Calculations on W replacing Hf in HfZrO4 in P21 (atomically ordered alloy) with DFT-HSE06 yield a distance from the W atom to its nearest neighbour, O (charge -1) of 2.07 Å, a displacement of the W atom from the lattice site (charge -1) of 0.31 Å, a distance from the W atom to its nearest neighbour, O (charge -2) of 2.07 Å, a displacement of the W atom from the lattice site (charge -2) of 0.53 Å, a distance from the W atom to its nearest neighbour, O (charge -3) of 2.03 Å and a displacement of the W atom from the lattice site (charge -3) of 0.68 Å.
Calculations on W in an interstitial position in zircon (ZrSiO4) with DFT-r2SCAN (remark: this charge state isn't settled) yield a distance from the W atom to its nearest neighbour, O (charge +3) of 2.03 Å.